DFT results

With r2SCAN, we obtain for the (001) surface of MoPt2 (Immm) (12.4 Å film) a density of electronic states g(E) within roughly 0.2 eV on either side of the Fermi level of 0.828 states/eV per atom. With PBEsol, we obtain for Pt4Ag (10-11) (R-3m) (film 4.8 angstroms in thickness) a density of electronic states g(E) within roughly 0.2 eV on either side of the Fermi level of 1.315 states/eV per atom. With PBEsol, we obtain for the (110) surface of CaLa (P4/nmm) (10.5 Å film) (remark: doubtful) a density of electronic states g(E) within roughly 0.2 eV on either side of the Fermi level of 1.547 states/eV per atom. Calculations on the (100) surface of Sc3Pt2Al (Immm) (5.3 Å film) with HISS+SOC yield a density of electronic states g(E) within roughly 0.2 eV on either side of the Fermi level of 0.387 states/eV per atom. With HSE06, we obtain for LaNiGa3 (I-4m2) a density of electronic states g(E) within roughly 0.2 eV on either side of the Fermi level of 0.349 states/eV per atom. With PBEsol, we obtain for Pt5Al (C2/m) a density of electronic states g(E) within roughly 0.2 eV on either side of the Fermi level of 0.810 states/eV per atom, a GH of 76.84 GPa, a Hill Young's modulus EH of 209.7 GPa, a Poisson's ratio (Voigt–Reuss–Hill average) of 0.364, a polycrystalline longitudinal elastic wave velocity vl of 4.381 km/s and an isotropic aggregate VS of 2.023 km/s. With r2SCAN, we obtain for Y3PtZn2 (P-3m1) a density of electronic states g(E) within roughly 0.2 eV on either side of the Fermi level of 0.548 states/eV per atom. Calculations on Hf4GeC2Bi (11-20) (P-6m2) (film 5.0 angstroms in thickness) with AM05 yield a density of electronic states g(E) within roughly 0.2 eV on either side of the Fermi level of 0.624 states/eV per atom. Calculations on 1T-PdSe2 (11-20) (P-3m1) (film 7.5 angstroms in thickness) with HSE06 yield a density of electronic states g(E) within roughly 0.2 eV on either side of the Fermi level of 0.332 states/eV per atom. With PBEsol, we obtain for the (100) surface of rutile VO2 (P42/mnm) (4.5 Å film) a density of electronic states g(E) within roughly 0.2 eV on either side of the Fermi level of 0.392 states/eV per atom, a spin polarization near the Fermi level of 98.07 % and a maximum spin magnetic moment on a single atom of 0.764 μ_B. Calculations on TiW4 (110) (I4/m) (film 10.0 angstroms in thickness) with r2SCAN yield a density of electronic states g(E) within roughly 0.2 eV on either side of the Fermi level of 0.858 states/eV per atom. Calculations on RhCu4Al5 (110) (P4/m) (film 9.3 angstroms in thickness) with HSE06 yield a density of electronic states g(E) within roughly 0.2 eV on either side of the Fermi level of 0.258 states/eV per atom. With r2SCAN, we obtain for WCr5 (C2/m) a density of electronic states g(E) within roughly 0.2 eV on either side of the Fermi level of 0.594 states/eV per atom. Calculations on Fe3Sn (111) (Pm-3m) (film 4.3 angstroms in thickness) with TM yield a density of electronic states g(E) within roughly 0.2 eV on either side of the Fermi level of 1.174 states/eV per atom, a spin polarization near the Fermi level of -57.45 % and a maximum spin magnetic moment on a single atom of 2.547 μ_B. Calculations on Cu2O (101) (P4_32_12) (film 3.5 angstroms in thickness) with r2SCAN yield a density of electronic states g(E) within roughly 0.2 eV on either side of the Fermi level of 0.666 states/eV per atom. Calculations on PdAg4Zn5 (101) (P4/mmm) (film 9.1 angstroms in thickness) with PBEsol yield a density of electronic states g(E) within roughly 0.2 eV on either side of the Fermi level of 0.317 states/eV per atom. Calculations on the (110) surface of AuInSb (F-43m) (4.7 Å film) with WC yield a density of electronic states g(E) within roughly 0.2 eV on either side of the Fermi level of 0.441 states/eV per atom. With r2SCAN, we obtain for ScHfAu4 (110) (P4/mmm) (film 7.5 angstroms in thickness) a density of electronic states g(E) within roughly 0.2 eV on either side of the Fermi level of 0.567 states/eV per atom. With mBEEF, we obtain for Au8Zn2Sn (110) (C2/m) (film 7.7 angstroms in thickness) a density of electronic states g(E) within roughly 0.2 eV on either side of the Fermi level of 0.299 states/eV per atom. With vdW-DF-cx, we obtain for MnIr3 (111) (Pm-3m) (film 6.5 angstroms in thickness) a density of electronic states g(E) within roughly 0.2 eV on either side of the Fermi level of 1.365 states/eV per atom, a spin polarization near the Fermi level of 13.60 % and a maximum spin magnetic moment on a single atom of 3.564 μ_B. Calculations on Hf2Au8Zn (001) (Immm) (film 6.3 angstroms in thickness) with PBEsol yield a density of electronic states g(E) within roughly 0.2 eV on either side of the Fermi level of 0.324 states/eV per atom. Calculations on TaNi4Ga (010) (C2/m) (film 7.8 angstroms in thickness) with r2SCAN+rVV10 yield a density of electronic states g(E) within roughly 0.2 eV on either side of the Fermi level of 0.740 states/eV per atom. Calculations on NbCo2 (10-10) (P6_3/mmc) (film 12.2 angstroms in thickness) with HSE06 yield a density of electronic states g(E) within roughly 0.2 eV on either side of the Fermi level of 0.355 states/eV per atom, a spin polarization near the Fermi level of 26.75 % and a maximum spin magnetic moment on a single atom of 2.135 μ_B. With HSE06, we obtain for the (10-10) surface of Be2Ru (P63/mmc) (3.7 Å film) a density of electronic states g(E) within roughly 0.2 eV on either side of the Fermi level of 0.384 states/eV per atom.